LDA run on PbCd₂SeTe₂ (Cm) (remark: doubtful: it includes the strain energy of another functional's geometry) finished: heat of formation = -0.32 eV per atom
PET-OMat-S (machine-learned potential) run on Pb₃CdSn₂Te₆ (Cmmm) finished: heat of formation = -0.35 eV per atom
PBEsol run on GeBiSbTe₄ (R3m), 2D slab, 1 layer thick (remark: doubtful: it includes the strain energy of another functional's geometry) finished: heat of formation = -0.12 eV per atom
PBEsol run on NaLaSn₂O₆ (I4̄2m) finished: heat of formation = -2.20 eV per atom
r²SCAN run on Pb₃Si₂GeC₆ (P31m) finished: heat of formation = 0.84 eV per atom
PET-MAD-S 1.6 (machine-learned potential) run on CuPt-ordered Ga₂AsSb (R3m) finished: heat of formation = -0.31 eV per atom
PET-OMAD-S (machine-learned potential) run on In₂GaAlN₄ (Pm) finished: heat of formation = -0.50 eV per atom
PBEsol run on TiP (P6₃/mmc) finished: heat of formation = -1.29 eV per atom [lab value: formation enthalpy -283 kJ/mol (hexagonal, 298 K)]
PET-OMat-S (machine-learned potential) run on CoSbS (P2₁3) finished: heat of formation = -0.36 eV per atom
MACE-MPA-0 (machine-learned potential) run on Hf₂VSe₆ (C2/m), 2D slab, 1 layer thick (remark: doubtful: it includes the strain energy of another functional's geometry) finished: heat of formation = -1.09 eV per atom
PBE run on LaY₃Al₄O₁₂ (Im3̄m) (remark: doubtful: it includes the strain energy of another functional's geometry) finished: heat of formation = -3.22 eV per atom
r²SCAN+rVV10 run on Hf₃ZrSe₈ (P2/m), 2D slab, 1 layer thick (remark: doubtful: it includes the strain energy of another functional's geometry) finished: heat of formation = -1.48 eV per atom
PBE run on Ru4Al3Ge (Im-3m) finished: heat of formation = -0.57 eV per atom
PBE run on TaNbSe₈ (P422) finished: heat of formation = -0.53 eV per atom
MACE-MPA-0 (machine-learned potential) run on B6N3AsP2 (P31m) finished: heat of formation = -0.16 eV per atom
MACE-MPA-0 (machine-learned potential) run on Mg₂TiSiO₆ (Cm) finished: heat of formation = -2.87 eV per atom
rev-vdW-DF2 run on PbSnO₂ (P2₁/m) finished: heat of formation = -1.36 eV per atom
PET-MAD-S 1.6 (machine-learned potential) run on Ti₃VWSi₃ (P6₃22) finished: heat of formation = -0.73 eV per atom
PBE run on YInAl₆O₁₂ (P1) finished: heat of formation = -2.79 eV per atom
SCAN run on AuCuSn₂ (Pnnm) (remark: doubtful: it includes the strain energy of another functional's geometry) finished: heat of formation = -0.11 eV per atom
LDA run on Ba₂Sr₂BiSb (Imm2) finished: heat of formation = -0.85 eV per atom
MACE-MPA-0 (machine-learned potential) run on Co4CuSi7 (P-43m) finished: heat of formation = -0.38 eV per atom
PBE run on Al₂Si₂O₇ (C2/c) (remark: doubtful: it includes the strain energy of another functional's geometry) finished: heat of formation = -2.84 eV per atom [lab value: Al2Si2O7 (phase not stated): formation enthalpy -3.026 eV/atom (298 K)]
MACE-MPA-0 (machine-learned potential) run on Pd₄SiGe₃ (Pm) finished: heat of formation = -0.48 eV per atom